Relaxed structures from a DFT study of Rh on Ga's site in Ga3AlAs4 (P-43m)

They can include metastable forms and reference structures, such as a clean host or a free molecule. Learned potentials proposed many of the starting structures, and made any amorphous part.

A periodic cell (Al6As24Ga17Rh), relaxed in r2SCAN:
48
Lattice="-5.6712 -5.6712 5.6712 -5.6712 5.6712 5.6712 -5.6712 0 -11.3425" pbc="T T T"
As -7.079 -1.356 -9.903
Ga -8.511 0.07 -8.483
As -9.909 -1.406 -7.101
As -7.206 1.566 -6.997
As -9.948 4.277 -7.047
Ga -8.396 -2.815 -5.786
Al -5.678 0.084 -5.695
Al -11.334 -5.591 -5.648
Al -11.325 -0.058 -5.622
Ga -8.612 2.862 -5.559
As -9.8 -4.116 -4.348
As -7.066 -1.394 -4.298
As -9.968 1.401 -4.204
As -12.661 -1.552 -4.143
Ga -8.539 -0.064 -2.853
Rh -11.336 -3.092 -2.838
Ga -14.146 -0.062 -2.824
Ga -2.831 -0.005 -2.835
Ga -5.675 2.834 -2.822
Ga -11.34 2.864 -2.836
As -10.023 -1.55 -1.522
As -12.712 1.398 -1.47
As -4.252 -1.424 -1.419
As -7.126 1.395 -1.438
As -9.932 4.316 -1.438
Ga -8.516 -2.857 -0.026
Al -11.357 -0.057 -0.045
Al -5.686 0.004 -0.012
Ga -8.519 2.856 -0.027
As -9.915 -4.242 1.431
As -12.77 -1.407 1.435
As -7.105 -1.414 1.397
As -9.922 1.39 1.371
As -4.283 1.424 1.416
As -7.087 4.245 1.42
Ga -5.66 -2.833 2.822
Ga -8.506 0.008 2.836
Ga -14.165 0.066 2.816
Ga -11.332 2.836 2.799
Ga -5.678 2.835 2.871
As -7.091 -4.238 4.243
As -9.907 -1.413 4.276
As -12.726 1.424 4.256
As -7.085 1.387 4.302
Ga -8.493 -2.855 5.697
Al -11.326 0.004 5.686
Ga -8.491 2.856 5.696
As -9.885 1.399 7.108

A periodic cell (Al6As24Ga17Rh, atomic moments summing to 1.4 μB), relaxed in r2SCAN:
48
Lattice="-5.6712 -5.6712 5.6712 -5.6712 5.6712 5.6712 -5.6712 0 -11.3425" pbc="T T T"
As -7.079 -1.389 -9.915
Ga -8.488 0.051 -8.507
As -9.889 -1.406 -7.093
As -7.103 1.514 -7.074
As -9.946 4.266 -7.058
Al -11.353 -5.619 -5.656
Ga -8.45 -2.837 -5.717
Al -11.338 -0.045 -5.657
Al -5.657 0.05 -5.686
Ga -8.561 2.835 -5.627
As -9.912 -4.154 -4.265
As -7.066 -1.406 -4.283
As -9.949 1.383 -4.227
Rh -11.343 -2.834 -2.832
Ga -8.514 -0.05 -2.839
Ga -14.168 -0.05 -2.835
Ga -2.832 -0.011 -2.837
Ga -11.34 2.843 -2.835
Ga -5.696 2.835 -2.847
As -9.912 -1.513 -1.399
As -4.247 -1.423 -1.411
As -12.732 1.385 -1.444
As -7.106 1.4 -1.428
As -9.929 4.282 -1.427
Ga -8.457 -2.853 0.039
Al -11.344 -0.043 -0.012
Al -5.676 -0.003 -0.002
Ga -8.512 2.843 -0.02
As -9.913 -4.246 1.432
As -12.793 -1.405 1.423
As -7.067 -1.412 1.44
As -9.92 1.405 1.393
As -4.273 1.422 1.412
As -7.089 4.246 1.413
Ga -5.641 -2.837 2.843
Ga -8.504 0.007 2.835
Ga -14.192 0.053 2.835
Ga -11.328 2.837 2.821
Ga -5.679 2.837 2.852
As -7.094 -4.244 4.239
As -9.943 -1.413 4.231
As -12.735 1.422 4.259
As -7.087 1.404 4.278
Ga -8.551 -2.852 5.63
Al -11.333 -0.003 5.674
Ga -8.496 2.843 5.688
As -7.101 -1.514 7.076
As -9.902 1.401 7.096

A periodic cell (Al6As24Ga17Rh, charge +2), relaxed in r2SCAN:
48
Lattice="-5.6712 -5.6712 5.6712 -5.6712 5.6712 5.6712 -5.6712 0 -11.3425" pbc="T T T"
As -7.086 1.461 -7.12
As -9.952 4.277 -7.058
Ga -8.506 -2.781 -5.696
Al -11.31 0.011 -5.677
Al -5.622 0.015 -5.678
Ga -8.531 2.889 -5.646
As -7.087 -1.398 -4.277
As -9.934 1.427 -4.254
As -9.963 -4.195 -4.2
As -12.738 -1.46 -4.209
Ga -8.494 0.019 -2.888
Rh -11.36 -2.828 -2.822
Ga -14.204 0.014 -2.779
Ga -2.849 -0.015 -2.838
Ga -5.679 2.836 -2.817
Ga -11.354 2.858 -2.832
As -9.964 -1.457 -1.458
As -4.263 -1.423 -1.422
As -12.773 1.431 -1.408
As -7.109 1.406 -1.419
As -9.922 4.244 -1.408
Ga -8.493 -2.888 0.01
Al -11.393 0.01 0.008
Al -5.686 -0.012 -0.013
Al -0.072 0.021 0.013
Ga -8.498 2.826 0.01
As -9.932 -4.242 1.433
As -12.774 -1.4 1.436
As -7.108 -1.416 1.402
As -1.44 -1.429 1.41
As -9.917 1.396 1.401
As -4.289 1.421 1.417
As -7.094 4.248 1.428
Ga -5.677 -2.844 2.813
Ga -8.515 -0.017 2.833
Ga -2.848 0.003 2.78
Ga -11.333 2.833 2.812
Ga -14.18 0.004 2.896
Ga -5.693 2.832 2.857
As -7.101 -4.245 4.235
As -4.265 -1.403 4.238
As -9.922 -1.413 4.267
As -12.735 1.422 4.255
As -7.108 1.394 4.267
Ga -8.534 -2.887 5.655
Al -11.346 -0.014 5.686
Ga -8.531 2.82 5.659
As -9.918 1.4 7.088

A periodic cell (Al6As24Ga17Rh, charge -2), relaxed in r2SCAN:
48
Lattice="-5.6712 -5.6712 5.6712 -5.6712 5.6712 5.6712 -5.6712 0 -11.3425" pbc="T T T"
As -7.065 -1.359 -9.909
Ga -8.443 0.118 -8.457
As -9.838 -1.394 -7.083
As -7.039 1.627 -7.12
As -9.935 4.27 -7.054
Ga -8.435 -2.908 -5.717
Al -5.702 0.095 -5.725
Al -11.299 -5.576 -5.635
Al -11.357 -0.093 -5.648
Ga -8.564 2.76 -5.648
As -7.057 -1.405 -4.308
As -9.958 -4.043 -4.239
As -9.96 1.338 -4.209
Ga -5.665 -2.814 -2.854
Rh -11.331 -2.649 -2.845
Ga -8.521 -0.11 -2.803
Ga -2.825 -0.008 -2.848
Ga -11.332 2.83 -2.846
As -12.703 1.345 -1.48
As -7.094 1.415 -1.45
As -7.07 -4.24 -1.416
As -4.241 -1.412 -1.408
As -9.934 4.31 -1.447
As -9.847 -1.562 -1.337
Al -11.31 -0.091 -0.04
Al -5.672 0.021 0.002
Ga -8.517 2.855 -0.048
Ga -8.413 -2.835 0.088
As -9.912 -4.252 1.424
As -12.831 -1.398 1.391
As -9.929 1.424 1.382
As -4.258 1.435 1.4
As -7.082 4.255 1.389
As -7.021 -1.396 1.475
Ga -11.391 -2.809 2.776
Ga -8.494 0.04 2.821
Ga -14.228 0.112 2.769
Ga -5.664 2.857 2.843
Ga -5.605 -2.81 2.878
As -7.087 -4.249 4.231
As -9.971 -1.39 4.173
As -7.068 1.423 4.274
Ga -8.588 -2.831 5.565
Al -11.323 0.019 5.651
Ga -8.479 2.859 5.7
As -7.148 -1.567 6.992
As -9.901 1.416 7.101
Ga -8.467 -0.104 8.45

A periodic cell (Al6As24Ga17Rh, charge -2, atomic moments summing to 1.4 μB), relaxed in r2SCAN:
48
Lattice="-5.6712 -5.6712 5.6712 -5.6712 5.6712 5.6712 -5.6712 0 -11.3425" pbc="T T T"
As -7.077 -1.373 -9.912
Ga -8.507 0.026 -8.448
As -9.93 -1.426 -7.071
As -7.151 1.462 -7.032
Al -11.294 -5.636 -5.663
Ga -8.455 -2.867 -5.71
Al -5.716 0.035 -5.678
Al -11.368 -0.036 -5.628
Ga -8.554 2.805 -5.635
As -9.857 -4.208 -4.31
As -7.09 -1.415 -4.253
As -12.676 -1.503 -4.185
As -9.952 1.403 -4.218
Rh -11.34 -3.026 -2.837
Ga -5.687 -2.833 -2.834
Ga -8.547 -0.047 -2.792
Ga -2.834 0.012 -2.836
Ga -11.34 2.842 -2.837
As -10.003 -1.504 -1.487
As -12.725 1.404 -1.455
As -7.096 -4.251 -1.411
As -15.591 -1.414 -1.42
As -4.254 -1.411 -1.412
As -7.092 1.428 -1.429
As -9.933 4.298 -1.429
Ga -8.536 -2.791 -0.029
Al -11.312 -0.036 -0.043
Al -5.673 0.023 0.004
Ga -8.52 2.858 -0.021
As -9.917 -4.251 1.409
As -12.751 -1.426 1.401
As -7.087 -1.405 1.418
As -9.931 1.424 1.408
As -4.241 1.421 1.412
As -7.085 4.26 1.414
Ga -11.336 -2.828 2.822
Ga -14.174 0.027 2.778
Ga -8.505 0.02 2.837
Ga -5.653 2.837 2.834
Ga -5.674 -2.828 2.85
As -7.092 -4.251 4.263
As -9.924 -1.405 4.257
As -7.078 1.425 4.265
Ga -8.473 -2.789 5.699
Al -11.338 0.022 5.67
Ga -8.491 2.858 5.692
As -9.918 1.428 7.101
Ga -8.46 -0.045 8.462

A periodic cell (Al6As24Ga17Rh, charge -4), relaxed in r2SCAN:
48
Lattice="-5.6712 -5.6712 5.6712 -5.6712 5.6712 5.6712 -5.6712 0 -11.3425" pbc="T T T"
As -7.069 -1.406 -9.915
Ga -8.476 -0.006 -8.402
As -6.994 1.44 -7.156
As -9.924 -1.464 -7.037
Al -5.741 -0.015 -5.685
Ga -8.461 2.71 -5.743
Ga -8.523 -2.954 -5.622
Al -11.376 -0.041 -5.632
As -9.918 1.385 -4.25
As -4.242 1.394 -4.284
As -9.987 -4.233 -4.213
As -12.681 -1.492 -4.219
As -7.112 -1.447 -4.233
Rh -11.327 -2.854 -2.853
Ga -5.699 -2.843 -2.817
Ga -8.547 -0.049 -2.764
Ga -2.825 0.005 -2.845
Ga -11.332 2.786 -2.845
As -15.552 -1.451 -1.451
As -9.987 -1.491 -1.473
As -7.127 -4.267 -1.425
As -4.259 -1.406 -1.412
As -12.741 1.383 -1.442
As -7.055 1.447 -1.426
As -9.929 4.265 -1.441
Al -11.285 -0.039 -0.05
Ga -8.534 -2.761 -0.034
Al -16.926 -0.018 0.001
Al -5.658 0.032 0.021
Ga -8.51 2.857 -0.026
As -12.739 -1.467 1.349
As -7.069 -1.39 1.45
As -9.934 1.446 1.416
As -4.195 1.402 1.41
As -7.065 4.262 1.396
Ga -14.189 -0.008 2.716
Ga -11.323 -2.825 2.785
Ga -8.492 0.06 2.833
Ga -5.624 2.829 2.8
Ga -5.672 -2.823 2.87
As -9.927 -1.391 4.211
As -7.053 1.451 4.247
As -7.078 -4.279 4.267
Al -11.339 0.032 5.637
Ga -8.459 -2.767 5.685
Ga -8.488 2.858 5.682
As -9.942 1.446 7.082
Ga -8.449 -0.05 8.416

A periodic cell (Al6As24Ga17Rh, charge -3, atomic moments summing to 0.7 μB), relaxed in r2SCAN:
48
Lattice="-5.6712 -5.6712 5.6712 -5.6712 5.6712 5.6712 -5.6712 0 -11.3425" pbc="T T T"
As -7.065 -1.373 -9.915
Ga -8.464 0.057 -8.433
As -9.885 -1.424 -7.065
As -7.028 1.519 -7.127
Al -11.277 -5.627 -5.661
Ga -8.479 -2.925 -5.673
Al -5.723 0.041 -5.698
Ga -8.515 2.741 -5.694
Al -11.364 -0.051 -5.646
As -7.087 -1.421 -4.268
As -9.968 -4.145 -4.234
As -9.938 1.372 -4.227
Rh -11.335 -2.775 -2.844
Ga -5.681 -2.817 -2.834
Ga -8.531 -0.068 -2.78
Ga -2.83 0.016 -2.846
Ga -11.33 2.821 -2.848
As -12.722 1.378 -1.465
As -7.099 -4.239 -1.42
As -9.922 -1.501 -1.407
As -15.58 -1.419 -1.42
As -4.25 -1.398 -1.408
As -7.072 1.443 -1.437
As -9.931 4.298 -1.445
Ga -8.483 -2.78 0.017
Al -11.301 -0.05 -0.044
Al -5.664 0.038 0.013
Ga -8.514 2.866 -0.038
As -9.915 -4.25 1.403
As -12.784 -1.426 1.372
As -9.933 1.448 1.399
As -4.227 1.434 1.406
As -7.079 4.274 1.392
As -7.052 -1.384 1.456
Ga -14.203 0.059 2.742
Ga -11.351 -2.804 2.787
Ga -8.494 0.062 2.826
Ga -5.65 2.858 2.819
Ga -5.646 -2.807 2.865
As -7.085 -4.251 4.247
As -9.942 -1.38 4.197
As -7.063 1.451 4.259
Ga -8.512 -2.781 5.634
Al -11.334 0.035 5.642
Ga -8.485 2.867 5.693
As -7.071 -1.502 7.057
As -9.925 1.438 7.09
Ga -8.46 -0.066 8.433

A periodic cell (Al6As24Ga17Rh, charge -1, atomic moments summing to 0.7 μB), relaxed in r2SCAN:
48
Lattice="-5.6712 -5.6712 5.6712 -5.6712 5.6712 5.6712 -5.6712 0 -11.3425" pbc="T T T"
As -7.065 -1.346 -9.898
Ga -8.495 0.091 -8.471
As -9.884 -1.4 -7.09
As -9.94 4.276 -7.052
As -7.179 1.557 -6.991
Ga -8.386 -2.833 -5.766
Al -11.316 -5.583 -5.654
Al -5.684 0.089 -5.678
Al -11.348 -0.074 -5.62
Ga -8.607 2.84 -5.569
As -9.816 -4.117 -4.345
As -7.06 -1.395 -4.279
As -12.691 -1.58 -4.198
As -9.969 1.381 -4.196
Ga -14.121 -0.084 -2.854
Rh -11.335 -3.074 -2.836
Ga -8.548 -0.084 -2.808
Ga -2.827 0.007 -2.833
Ga -5.691 2.844 -2.836
Ga -11.334 2.857 -2.831
As -9.981 -1.578 -1.464
As -12.697 1.38 -1.467
As -7.061 -4.228 -1.399
As -4.242 -1.413 -1.408
As -7.119 1.405 -1.431
As -9.933 4.328 -1.435
Ga -8.487 -2.81 0.017
Al -11.316 -0.07 -0.042
Al -5.674 0.019 0
Ga -8.519 2.868 -0.028
As -9.906 -4.23 1.436
As -12.78 -1.399 1.427
As -7.063 -1.399 1.435
As -9.917 1.407 1.383
As -4.267 1.441 1.411
As -7.084 4.257 1.418
Ga -5.633 -2.828 2.843
Ga -8.499 0.018 2.842
Ga -14.17 0.09 2.808
Ga -11.326 2.843 2.818
Ga -5.671 2.843 2.864
As -7.088 -4.232 4.242
As -9.933 -1.403 4.249
As -7.076 1.404 4.299
Ga -8.51 -2.818 5.662
Al -11.325 0.018 5.679
Ga -8.479 2.865 5.705
As -9.879 1.404 7.109

A periodic cell (Al6As24Ga17Rh, charge -1, atomic moments summing to 2.1 μB), relaxed in r2SCAN:
48
Lattice="-5.6712 -5.6712 5.6712 -5.6712 5.6712 5.6712 -5.6712 0 -11.3425" pbc="T T T"
As -7.087 -1.414 -9.921
Ga -8.5 -0.002 -8.478
As -9.927 -1.426 -7.071
As -7.073 1.417 -7.098
Ga -8.512 -2.867 -5.656
Al -11.351 -0.005 -5.661
Al -5.684 -0.002 -5.674
Ga -8.498 2.803 -5.685
As -9.942 -4.249 -4.239
As -12.74 -1.431 -4.244
As -7.097 -1.419 -4.25
As -9.926 1.412 -4.248
Rh -11.344 -2.841 -2.833
Ga -5.683 -2.832 -2.83
Ga -8.516 -0.008 -2.816
Ga -2.833 0.006 -2.837
Ga -11.34 2.829 -2.834
As -15.584 -1.419 -1.419
As -9.941 -1.43 -1.427
As -4.255 -1.413 -1.416
As -12.756 1.413 -1.421
As -7.078 1.426 -1.42
As -9.922 4.259 -1.42
Ga -8.513 -2.815 -0.013
Al -16.998 -0.001 0.005
Al -11.33 -0.004 -0.01
Al -5.669 0.007 0.006
Ga -8.505 2.842 -0.006
As -9.919 -4.256 1.409
As -12.755 -1.425 1.401
As -7.086 -1.412 1.424
As -9.927 1.429 1.42
As -4.243 1.412 1.416
As -7.082 4.257 1.417
Ga -11.335 -2.83 2.821
Ga -5.674 -2.831 2.849
Ga -14.181 0.001 2.807
Ga -8.505 0.013 2.835
Ga -5.653 2.839 2.83
As -9.924 -1.411 4.247
As -7.081 1.428 4.25
As -7.089 -4.256 4.261
As -12.764 1.412 4.256
Ga -8.495 -2.815 5.681
Al -11.34 0.007 5.668
Ga -8.502 2.842 5.674
As -9.929 1.427 7.09
Ga -8.492 -0.009 8.486

A periodic cell (Al6As24Ga17Rh, charge +1, atomic moments summing to 0.7 μB), relaxed in r2SCAN:
48
Lattice="-5.6712 -5.6712 5.6712 -5.6712 5.6712 5.6712 -5.6712 0 -11.3425" pbc="T T T"
As -7.085 -1.394 -9.918
As -7.147 1.5 -7.068
As -9.947 4.274 -7.053
Ga -8.449 -2.804 -5.73
Al -11.313 -0.022 -5.651
Al -5.645 0.048 -5.69
Ga -8.561 2.87 -5.614
As -9.868 -4.17 -4.268
As -7.067 -1.4 -4.288
As -12.713 -1.486 -4.177
As -9.942 1.415 -4.234
Ga -8.5 -0.016 -2.877
Rh -11.343 -2.927 -2.833
Ga -14.181 -0.015 -2.796
Ga -2.831 -0.01 -2.837
Ga -5.666 2.833 -2.82
Ga -11.341 2.855 -2.835
As -9.975 -1.486 -1.489
As -4.25 -1.424 -1.423
As -12.738 1.416 -1.436
As -7.109 1.402 -1.429
As -9.925 4.277 -1.423
Ga -8.498 -2.876 -0.014
Al -11.369 -0.021 -0.017
Al -5.681 -0.007 -0.014
Ga -8.504 2.842 -0.012
As -9.916 -4.244 1.428
As -12.761 -1.412 1.431
As -7.104 -1.417 1.397
As -9.913 1.395 1.387
As -4.284 1.415 1.419
As -7.085 4.245 1.423
Ga -5.667 -2.838 2.817
Ga -8.504 -0.004 2.834
Ga -2.845 0.021 2.817
Ga -11.327 2.833 2.809
Ga -14.162 0.021 2.856
Ga -5.681 2.833 2.862
As -7.09 -4.24 4.242
As -4.249 -1.412 4.246
As -9.905 -1.416 4.273
As -12.725 1.416 4.253
As -7.093 1.393 4.284
Al -5.696 -5.623 5.69
Ga -8.51 -2.876 5.684
Al -11.329 -0.007 5.685
Ga -8.502 2.843 5.678
As -9.899 1.404 7.096

A periodic cell (Al12As48Ga35Rh, atomic moments summing to 1.4 μB), relaxed in r2SCAN with forces of up to 0.17 eV/Å left:
96
Lattice="5.6712 11.3425 5.6712 5.6712 5.6712 -11.3425 -5.6712 11.3425 -5.6712" pbc="T T T"
As 1.346 18.365 -15.566
Ga 0.004 14.176 -14.18
As 1.432 15.579 -12.758
As 4.238 18.435 -12.753
As 4.236 24.082 -12.761
Ga 2.854 8.527 -11.341
Al 5.669 11.337 -11.324
Ga 2.846 14.163 -11.338
Al 0.038 17.014 -11.345
Al 5.659 17.021 -11.336
Ga 2.819 19.863 -11.334
Al 5.665 22.681 -11.339
As 4.273 9.899 -9.888
As 1.411 12.758 -9.921
As 7.076 12.77 -9.92
As -1.418 15.609 -9.933
As 4.247 15.6 -9.919
As 1.42 18.434 -9.907
As 4.252 21.273 -9.919
Ga 2.872 5.693 -8.539
Rh 5.706 8.51 -8.521
Ga 8.462 11.323 -8.498
Ga 2.853 11.352 -8.518
Ga -0.014 14.178 -8.505
Ga 5.666 14.186 -8.494
Ga 2.836 17.014 -8.489
Ga 8.505 17.019 -8.504
Ga 5.674 19.856 -8.502
Ga 2.834 22.69 -8.505
As 4.347 7.114 -7.143
As 1.42 9.94 -7.107
As 7.026 9.906 -7.06
As -1.446 12.757 -7.07
As 4.25 12.771 -7.079
As 1.404 15.595 -7.086
As 7.09 15.603 -7.085
As 4.26 18.436 -7.08
As 1.415 21.272 -7.087
As 7.094 21.277 -7.093
As 4.257 24.106 -7.089
Ga 2.839 2.84 -5.677
Al 0.017 5.68 -5.673
Ga -2.832 8.505 -5.675
Ga 2.883 8.544 -5.712
Al 0.003 11.342 -5.672
Al 5.663 11.364 -5.651
Ga 2.831 14.183 -5.666
Ga 8.494 14.16 -5.673
Al -0.026 16.992 -5.665
Al 5.678 17.017 -5.666
Ga 2.827 19.843 -5.669
Al 5.674 22.685 -5.677
Ga -2.888 14.162 -5.635
As 1.458 7.099 -4.282
As -1.408 9.922 -4.26
As 1.41 12.767 -4.252
As 4.254 15.607 -4.252
As 9.922 15.576 -4.272
As 1.403 18.412 -4.266
As 7.094 18.445 -4.264
As 4.255 21.27 -4.263
As 4.254 9.944 -4.237
As 7.076 12.773 -4.238
As -1.447 15.583 -4.238
Ga 0.025 8.51 -2.852
Ga -2.831 5.678 -2.837
Ga 2.838 5.67 -2.832
Ga 5.665 8.505 -2.827
Ga -2.836 11.332 -2.838
Ga 2.831 11.357 -2.822
Ga -0.009 14.173 -2.821
Ga 5.678 14.202 -2.825
Ga 2.834 17.015 -2.831
Ga -0.011 19.821 -2.845
Ga 5.672 19.847 -2.839
Ga 2.832 22.676 -2.845
As 1.404 4.253 -1.414
As -1.394 7.082 -1.421
As 4.244 7.088 -1.406
As 1.41 9.934 -1.41
As 4.262 12.773 -1.41
As 1.414 15.603 -1.415
As 7.114 15.628 -1.424
As 4.26 18.43 -1.416
As 1.414 21.247 -1.441
Ga 2.83 8.512 0.009
Al 5.67 11.339 0.002
Ga 2.839 14.186 0.006
Al -0.012 22.647 -0.029
As 4.252 9.928 1.423
As 1.414 12.767 1.415
As 7.089 12.763 1.407
As 4.263 15.611 1.413
As 1.417 18.433 1.409
Ga 5.671 14.175 2.83
As 4.257 12.764 4.251

A periodic cell (Al12As48Ga35Rh, charge +2), relaxed in r2SCAN:
96
Lattice="5.6712 11.3425 5.6712 5.6712 5.6712 -11.3425 -5.6712 11.3425 -5.6712" pbc="T T T"
As 1.408 18.478 -15.581
Ga 0.01 14.165 -14.173
Ga 2.848 17.014 -14.141
As 1.427 15.582 -12.755
As 4.272 12.736 -12.733
As 4.254 24.092 -12.749
Al 0.009 11.335 -11.332
Ga -2.827 14.174 -11.344
Ga 2.858 14.176 -11.326
Al 0.041 17.018 -11.343
Ga 2.848 19.82 -11.337
As 1.439 12.742 -9.919
As -1.416 15.608 -9.938
As 4.265 15.604 -9.918
As 1.42 18.436 -9.915
As 4.255 21.274 -9.926
As 4.33 9.852 -9.838
Rh 5.691 8.456 -8.487
Ga -2.838 11.35 -8.511
Ga 0.015 14.198 -8.5
Ga 5.681 14.188 -8.5
Ga 2.853 17.017 -8.499
Ga 0.008 19.85 -8.494
Ga 5.685 19.843 -8.498
Ga 2.843 22.682 -8.5
Ga 2.844 11.354 -8.449
As 7.054 9.886 -7.15
As 4.264 7.129 -7.113
As 1.404 9.934 -7.085
As -1.415 12.756 -7.087
As 4.268 12.777 -7.076
As 1.427 15.61 -7.086
As 7.098 15.604 -7.086
As 4.261 18.441 -7.083
As 1.426 21.27 -7.088
As 7.113 21.279 -7.071
As 4.268 24.1 -7.081
Ga -2.835 8.498 -5.664
Ga 2.822 8.555 -5.654
Al 5.639 11.336 -5.67
Al -0.001 11.356 -5.65
Ga -2.806 14.227 -5.688
Ga 2.834 14.189 -5.663
Ga 8.504 14.172 -5.676
Al 0.016 17.027 -5.667
Al 5.669 17.01 -5.681
Al 11.314 17.012 -5.674
Ga 8.519 19.809 -5.671
Ga 2.841 19.853 -5.666
As 1.426 7.08 -4.26
As -1.421 9.923 -4.252
As 7.097 12.741 -4.27
As 1.427 12.766 -4.254
As -1.393 15.599 -4.252
As 4.258 15.607 -4.254
As 9.933 15.586 -4.25
As 7.079 18.436 -4.258
As 4.257 9.926 -4.237
As 1.426 18.44 -4.246
As 4.254 21.276 -4.248
Ga 5.668 14.172 -2.851
Ga 8.498 17.007 -2.874
Ga 0.011 2.838 -2.849
Ga -2.823 5.67 -2.831
Ga 2.86 5.686 -2.834
Ga 0.02 8.517 -2.818
Ga 2.843 11.358 -2.826
Ga 0.02 14.179 -2.827
Ga 2.842 17.02 -2.828
Ga -0.002 19.853 -2.834
Ga 5.663 19.851 -2.834
As 1.427 4.257 -1.43
As 4.263 7.093 -1.407
As 1.429 9.938 -1.411
As -1.397 12.761 -1.415
As 4.269 12.764 -1.409
As 1.432 15.601 -1.417
As 7.1 15.596 -1.421
As 4.263 18.437 -1.412
As 1.426 21.277 -1.404
Al 0.059 5.665 0.013
Ga 2.854 8.521 -0.003
Al 0.013 11.341 0.014
Al 5.683 11.337 -0.001
Ga 2.847 14.183 0.003
Al 0.01 17.002 0.001
Al 5.674 17.011 -0.005
As 1.427 7.11 1.417
As 4.26 9.936 1.424
As 1.424 12.77 1.414
As 7.09 12.763 1.409
As 4.263 15.604 1.418
As 1.421 18.425 1.422
Ga 2.853 5.687 2.792
Ga 2.831 11.344 2.829
As 4.268 12.762 4.241

A periodic cell (Al12As48Ga35Rh, charge +1, atomic moments summing to 0.7 μB), relaxed in r2SCAN:
96
Lattice="5.6712 11.3425 5.6712 5.6712 5.6712 -11.3425 -5.6712 11.3425 -5.6712" pbc="T T T"
As 1.391 18.489 -15.522
Ga 2.831 11.362 -14.18
Ga 0.001 14.195 -14.171
Ga 2.845 17.036 -14.152
As 1.427 15.605 -12.755
As 4.242 24.099 -12.753
Al 5.637 5.71 -11.316
Al 5.671 11.344 -11.332
Al -0.008 11.361 -11.341
Ga 2.844 14.189 -11.332
Al 0.029 17.039 -11.346
Ga 2.869 19.839 -11.313
Al 5.673 22.694 -11.336
As 4.241 9.88 -9.914
As 1.405 12.778 -9.921
As 7.077 12.765 -9.921
As -1.425 15.629 -9.935
As 4.257 15.616 -9.92
As 1.423 18.443 -9.913
As 4.262 21.288 -9.915
As 7.082 24.128 -9.928
Ga 2.84 5.708 -8.533
Rh 5.659 8.541 -8.515
Ga -2.85 11.361 -8.508
Ga 2.825 11.361 -8.505
Ga -0.014 14.21 -8.496
Ga 5.673 14.193 -8.503
Ga 2.843 17.025 -8.495
Ga 8.504 17.029 -8.506
Ga 5.67 19.86 -8.503
Ga 2.837 22.698 -8.505
As 4.308 7.147 -7.12
As 7.086 9.831 -7.104
As 1.406 9.945 -7.1
As -1.44 12.771 -7.07
As 4.26 12.764 -7.097
As 1.419 15.611 -7.083
As 7.084 15.62 -7.09
As 4.254 18.45 -7.082
As 9.919 18.456 -7.087
As 1.417 21.287 -7.089
As 7.071 21.302 -7.101
As 4.251 24.127 -7.086
Ga 2.834 2.852 -5.669
Ga -2.84 8.525 -5.667
Ga 2.84 8.558 -5.679
Al 5.651 11.32 -5.693
Al -0.002 11.359 -5.663
Ga -2.846 14.227 -5.659
Ga 2.836 14.181 -5.672
Ga 8.492 14.184 -5.68
Al 0.006 17.031 -5.666
Al 5.662 17.023 -5.673
Ga 2.831 19.866 -5.667
Ga 8.47 19.863 -5.7
As 1.43 7.093 -4.275
As -1.423 9.945 -4.253
As 7.084 12.748 -4.278
As 1.416 12.773 -4.255
As 4.248 15.61 -4.257
As 9.914 15.601 -4.254
As 7.074 18.455 -4.263
As 4.243 21.294 -4.254
As 4.256 9.939 -4.241
As -1.405 15.609 -4.247
As 1.413 18.453 -4.247
Ga 5.667 14.183 -2.852
Ga -0.006 2.852 -2.84
Ga 2.841 5.693 -2.829
Ga 0.013 8.526 -2.839
Ga 5.676 8.516 -2.827
Ga 2.834 11.362 -2.829
Ga 0.013 14.189 -2.824
Ga 2.835 17.03 -2.831
Ga -0.012 19.867 -2.826
Ga 5.656 19.864 -2.84
As 1.404 4.273 -1.42
As -1.409 7.093 -1.413
As 4.258 7.101 -1.409
As 1.425 9.934 -1.413
As -1.393 12.767 -1.404
As 4.26 12.775 -1.413
As 1.421 15.618 -1.414
As 7.101 15.619 -1.432
As 4.253 18.449 -1.414
As 1.405 21.305 -1.391
Ga 2.839 8.511 0.008
Al 0.016 11.347 0.011
Al 5.671 11.35 0.001
Ga 2.837 14.194 0.001
Al 5.666 17.022 -0.008
As 4.249 9.942 1.422
As 1.418 12.78 1.418
As 7.077 12.779 1.413
As 4.249 15.619 1.417
Ga 2.824 5.663 2.82
